{"compound": "a-InGaZnO4 (low density, 4.75 g/cc)", "system": "In atom (bonded to 5 O; to 4 O without the defect; 2.84 Å from the defect) at interstitial H (charge +1; as a hydroxyl; nearest metals Ga at 2.5 Å, Ga at 2.7 Å, In at 2.8 Å, Ga at 3.3 Å and Ga at 3.9 Å)", "method": "r²SCAN", "remark": "such values missed their lab check, which had only other elements; a learned potential made the glass; includes a lasting rearrangement of the glass", "quadrupole coupling C_Q of ¹¹⁵In [MHz]": 154, "field-gradient asymmetry η": 0.48}